Calculated properties

[r2SCAN+rVV10] Sr2SBr2 (space group P-3m1): V/N = 32.3 Å³/atom
[r2SCAN meta-GGA] CaIr4Zn8 (space group I4/mmm): shear elastic modulus = 62 GPa, tensile modulus = 161 GPa
[NEVPT2] Zn2TiON2 (space group Cmc2_1): Co²⁺ ⁴T_1(F) absorption band energy = 0.908 eV, E(⁴T_1(P)) of Co²⁺ = 2.49 eV
[r2SCAN+rVV10] In5As3S3(121) slab (space group Pmm2): surface energy σ = 0.64 J/m²
[r2SCAN meta-GGA] La15Ni8O32 (space group Cm), F_i center: F binding energy (one added atom) = 3.34 eV, V(host + one F atom) − V(host) = 6.8 Å³, total magnetic moment of the cell with one extra F atom relative to the pristine cell = -1 Bohr magnetons
[r2SCAN meta-GGA] columbite-type MgV2O6 (space group Pbcn): ΔHf = -2.65 eV per atom [lab value: MgV2O6 (C2/m): formation enthalpy -526.19 kcal/mol, or -2.5353 eV/atom (298 K)]
[r2SCAN meta-GGA] AgPd2PtS4 (space group P42/m), (120) surface: surface energy σ = 0.79 J/m²
[r2SCAN meta-GGA] Sr3Ag4Sn4 (space group Immm): calculated density = 6.36 g cm⁻³, formation energy ΔEcp relative to the most competing phases = 30 meV per atom, E_coh = 3.18 eV per atom, N(EF) = 0.40 per eV per atom